First-principles data

Sc4NbGa3 [I4/mmm, no. 139] was studied in GGA-PBEsol, where its reflectance at 589 nm equals 54.43 %, its refractive index at 589 nm equals 3.357, its extinction coefficient at 589 nm equals 3.238, its refractive index at 193 nm equals 1.123 and its extinction coefficient at 193 nm equals 2.278.
YWAs3 [P2_1/m, no. 11] (under biaxial strain of -1.5% in the (001) plane, other dimensions fixed) was studied in GGA-PBEsol, where its reflectance at 589 nm equals 40.93 %, its refractive index at 589 nm equals 2.652, its extinction coefficient at 589 nm equals 2.150, its refractive index at 193 nm equals 1.625 and its extinction coefficient at 193 nm equals 1.707.
Within OFR2, BaIrPb [P4/nmm, no. 129] (under 8 GPa pressure) is found to have a reflectance at 589 nm of 50.90 %, a refractive index at 589 nm of 3.012, an extinction coefficient at 589 nm of 2.905, a refractive index at 193 nm of 1.807 and an extinction coefficient at 193 nm of 2.006.
Mo2Si [P-62m, no. 189] (lattice parameters set to Fe2Si values) was studied in GGA-PBEsol, where its reflectance at 589 nm equals 58.95 %, its refractive index at 589 nm equals 5.089, its extinction coefficient at 589 nm equals 3.537, its refractive index at 193 nm equals 1.772 and its extinction coefficient at 193 nm equals 2.888.
Within GGA-PBEsol, SnSi6C3Ge4 [Cm] (+0.75% uniaxial strain along [100]) is found to have a reflectance at 589 nm of 54.71 %, a refractive index at 589 nm of 4.441, an extinction coefficient at 589 nm of 3.101, a refractive index at 193 nm of 1.353 and an extinction coefficient at 193 nm of 2.408.
Within r²SCAN, W5Mo7 [P2/m] (-2% biaxial strain in the (001) plane) is found to have a reflectance at 589 nm of 60.00 %, an extinction coefficient at 589 nm of 3.870, a refractive index at 193 nm of 1.231 and an extinction coefficient at 193 nm of 3.484.
Ti4S2Se5Te [P3m1, no. 156] was studied in r2SCAN+D3(BJ), where its reflectance at 589 nm equals 38.92 %, its refractive index at 589 nm equals 2.474, its extinction coefficient at 589 nm equals 2.033, its refractive index at 193 nm equals 1.264 and its extinction coefficient at 193 nm equals 1.696.
Within r²SCAN, Ti3NiPd2Ge2Si [Amm2, no. 38] is found to have a reflectance at 589 nm of 46.64 %, a refractive index at 589 nm of 3.454, an extinction coefficient at 589 nm of 2.461, a refractive index at 193 nm of 1.801 and an extinction coefficient at 193 nm of 2.119.
Y3PdAg2 [P4/mmm, no. 123] was studied in GGA-PBEsol, where its reflectance at 589 nm equals 49.00 %, its refractive index at 589 nm equals 1.557, its extinction coefficient at 589 nm equals 2.382, its refractive index at 193 nm equals 1.312 and its extinction coefficient at 193 nm equals 2.109.
YAuZn4 [F-43m, no. 216] was studied in r²SCAN, where its reflectance at 589 nm equals 67.70 %, its refractive index at 589 nm equals 2.720, its extinction coefficient at 589 nm equals 4.455, its refractive index at 193 nm equals 0.909 and its extinction coefficient at 193 nm equals 1.987.
Ta3Ti5 [R32, no. 155] (lattice parameters set to Ta3W5 values) was studied in r²SCAN, where its reflectance at 589 nm equals 61.31 %, its refractive index at 589 nm equals 2.926, its extinction coefficient at 589 nm equals 3.852, its refractive index at 193 nm equals 1.145 and its extinction coefficient at 193 nm equals 2.671.
WTi3S4Se4 [R3m, no. 160] was studied in r²SCAN, where its reflectance at 589 nm equals 33.19 %, its refractive index at 589 nm equals 2.435, its extinction coefficient at 589 nm equals 1.667, its refractive index at 193 nm equals 1.478 and its extinction coefficient at 193 nm equals 1.798.
Pt2NiAl3 [P4/mmm] was studied in optPBE-vdW, where its reflectance at 589 nm equals 47.55 %, its refractive index at 589 nm equals 2.787, its extinction coefficient at 589 nm equals 2.629, its refractive index at 193 nm equals 1.929 and its extinction coefficient at 193 nm equals 1.901.
ScPbIO6 [P312, no. 149] was studied in GGA-PBEsol, where its reflectance at 589 nm equals 18.89 %, its refractive index at 589 nm equals 2.415, its refractive index at 193 nm equals 2.303 and its extinction coefficient at 193 nm equals 1.208.
Within r²SCAN, Ti2Zr2O [P4/mmm] is found to have a reflectance at 589 nm of 59.26 %, a refractive index at 589 nm of 3.258, an extinction coefficient at 589 nm of 3.722, a refractive index at 193 nm of 1.007 and an extinction coefficient at 193 nm of 1.846.
In6P3BiSb2 [P3m1, no. 156] was studied in r²SCAN, where its reflectance at 589 nm equals 38.06 %, its refractive index at 589 nm equals 3.767, its extinction coefficient at 589 nm equals 1.266, its refractive index at 193 nm equals 0.974 and its extinction coefficient at 193 nm equals 2.256.
Within GGA-PBEsol, VPt [Pm-3m, no. 221] (remark: doubtful: two programs disagree under PBEsol) is found to have a reflectance at 589 nm of 58.88 %, a refractive index at 589 nm of 1.574, an extinction coefficient at 589 nm of 2.947, a refractive index at 193 nm of 1.324 and an extinction coefficient at 193 nm of 1.996.
Within MGGAC, niobium monoarsenide [Pnma, no. 62] is found to have a reflectance at 589 nm of 47.59 %, a refractive index at 589 nm of 3.611, an extinction coefficient at 589 nm of 2.510, a refractive index at 193 nm of 2.266 and an extinction coefficient at 193 nm of 2.333.
Hf4NbGa3 [I4/mmm, no. 139] was studied in r²SCAN, where its reflectance at 589 nm equals 59.91 %, its refractive index at 589 nm equals 4.117, its extinction coefficient at 589 nm equals 3.858, its refractive index at 193 nm equals 1.347 and its extinction coefficient at 193 nm equals 2.191.
Cd2SnZnO4 [P2/m, no. 10] (under 16 GPa pressure) was studied in SOGGA, where its reflectance at 589 nm equals 24.82 %, its refractive index at 589 nm equals 2.390, its extinction coefficient at 589 nm equals 1.107, its refractive index at 193 nm equals 1.828 and its extinction coefficient at 193 nm equals 1.157.
Within r²SCAN, B11 TiAu [P4/nmm] (+3% biaxial strain in the (110) plane, other dimensions held) is found to have a reflectance at 589 nm of 57.91 %, a refractive index at 589 nm of 3.018, an extinction coefficient at 589 nm of 3.541, a refractive index at 193 nm of 1.421 and an extinction coefficient at 193 nm of 2.488.
Within GGA-PBEsol, Zr2TiPd2Ni2As4 [Pm, no. 6] (under biaxial strain of +3% in the (001) plane, other dimensions fixed) is found to have a reflectance at 589 nm of 51.74 %, a refractive index at 589 nm of 3.482, an extinction coefficient at 589 nm of 2.962, a refractive index at 193 nm of 1.737 and an extinction coefficient at 193 nm of 2.144.
antiperovskite Sc3InN (+1.5% axial strain along [001] at fixed cross-section) was studied in mBEEF, where its reflectance at 589 nm equals 46.20 %, its refractive index at 589 nm equals 3.807, its extinction coefficient at 589 nm equals 2.280, its refractive index at 193 nm equals 1.080 and its extinction coefficient at 193 nm equals 2.070.
Within OFR2, CePtSi [I4_1md, no. 109] (under 3 GPa pressure) is found to have a reflectance at 589 nm of 56.16 %, a refractive index at 589 nm of 2.428, an extinction coefficient at 589 nm of 3.225, a refractive index at 193 nm of 1.524 and an extinction coefficient at 193 nm of 1.933.
Within r2SCAN+rVV10, VTi2Si3C6 [P3m1, no. 156] is found to have a reflectance at 589 nm of 36.17 %, a refractive index at 589 nm of 3.844, an extinction coefficient at 589 nm of 0.791, a refractive index at 193 nm of 1.792 and an extinction coefficient at 193 nm of 1.818.
Within MS-B86bl, Zr2Al3 [Fdd2, no. 43] (biaxially strained by -3% in the (001) plane) is found to have a reflectance at 589 nm of 51.47 %, a refractive index at 589 nm of 3.609, an extinction coefficient at 589 nm of 2.916, a refractive index at 193 nm of 1.598 and an extinction coefficient at 193 nm of 2.773.
Within GGA-PBEsol, CuGeP2 [I-42d, no. 122] is found to have a reflectance at 589 nm of 25.50 %, a refractive index at 589 nm of 2.622, an extinction coefficient at 589 nm of 0.979, a refractive index at 193 nm of 1.507 and an extinction coefficient at 193 nm of 2.430.
Within r²SCAN, LaIrSbO6 [P312, no. 149] (biaxially strained by -1.5% in the (0001) plane) is found to have a reflectance at 589 nm of 15.04 %, a refractive index at 589 nm of 2.265, an extinction coefficient at 589 nm of 0.053, a refractive index at 193 nm of 2.446 and an extinction coefficient at 193 nm of 1.186.
Within GGA-PBEsol, BaSrAgBi [F-43m] is found to have a reflectance at 589 nm of 49.76 %, a refractive index at 589 nm of 4.300, an extinction coefficient at 589 nm of 2.479, a refractive index at 193 nm of 0.843 and an extinction coefficient at 193 nm of 1.440.
PTeSe3 [P2_1/m, no. 11] (under 6 GPa pressure) was studied in GGA-PBEsol, where its reflectance at 589 nm equals 48.98 %, its refractive index at 589 nm equals 3.265, its extinction coefficient at 589 nm equals 2.721, its refractive index at 193 nm equals 0.937 and its extinction coefficient at 193 nm equals 2.145.
Cd3ZnS3Se [P4/mmm] was studied in SOGGA, where its reflectance at 589 nm equals 33.37 %, its refractive index at 589 nm equals 3.719, its extinction coefficient at 589 nm equals 0.237, its refractive index at 193 nm equals 1.313 and its extinction coefficient at 193 nm equals 1.921.
Within r²SCAN, Rb2TeO2F4 [I4/m, no. 87] (-2.25% axial strain along [100] at fixed cross-section) is found to have a reflectance at 589 nm of 4.667 %, a refractive index at 589 nm of 1.551, an extinction coefficient at 589 nm of 0.000, a refractive index at 193 nm of 1.892 and an extinction coefficient at 193 nm of 0.124.